Computed values

At the RPBE on rescaled rev-vdW-DF2 geometries level, Cl migration toward the Al/Sc-terminated (111) face of Al3Sc from just beneath it (areal density 1.1 Cl nm⁻², outward hop from the lowest-energy site between 2.15 and 4.3 Å deep to the lowest-energy on-surface site) (remark: not checked against measurements; a host atom moved far off its site; the saddle leads to a state with a displaced host atom; not the effective barrier, as the route passes a lower minimum that would trap the atom) shows a saddle-point energy relative to the initial site, ZPE not included of 0.10 eV.
According to r2SCAN+rVV10 on rescaled rev-vdW-DF2 geometries, F migration toward the Ni/Si-terminated (010) face of NiSi from just beneath it (lattice setting b < a < c, 1.7 × 10¹⁴ F atoms/cm², initial state the most stable site at depth ≤ 2.15 Å, final state the most stable surface site) (remark: not checked against measurements; metastable, as a structure with a displaced host atom lies lower; the saddle leads to a state with a displaced host atom; not the effective barrier, as the route passes a lower minimum that would trap the atom) has a saddle-point energy relative to the initial site, ZPE not included of 0.03 eV.
According to r2SCAN+rVV10 on rescaled rev-vdW-DF2 geometries, outward diffusion of O at the Ru/Si-terminated CsCl-type RuSi(110) surface (the most weakly bound atom of an adsorbed layer of 5.5 O atoms/nm² (4 per cell), with the others left on the surface, from its most stable site 2.15 to 4.3 Å deep to that on the surface) (remark: not checked against measurements; the layer reconstructs the surface, and other reconstructions may be lower; not the effective barrier, as the route passes a lower minimum that would trap the atom) has a saddle-point energy relative to the initial site, ZPE not included of 0.45 eV.
At the RPBE on rescaled rev-vdW-DF2 geometries level, outward diffusion of B at the Co/Si-terminated CoSi(100) surface (1.3 B atoms/nm², from its most stable site 2.15 to 4.3 Å deep to that up to 2.15 Å deep) (remark: not checked against measurements; metastable, as a structure with a displaced host atom lies lower; the saddle leads to a state with a displaced host atom; not the effective barrier, as the route passes a lower minimum that would trap the atom) shows a saddle-point energy relative to the initial site, ZPE not included of 0.13 eV.